Calculated properties

Compound & System & Functional & d_min(Sc-Ru) at the Sc solute [Å] & Bader charge of the scandium solute [e] & Voronoi polyhedral volume of the Sc solute atom [Å³] \\
\hline
Sc at the (10-12)[1-210] symmetric tilt grain boundary of hcp Ru & most stable site, solute coverage of 1 atom per 0.69 nm² & r²SCAN & 2.63 & 1.54 & 15.7 \\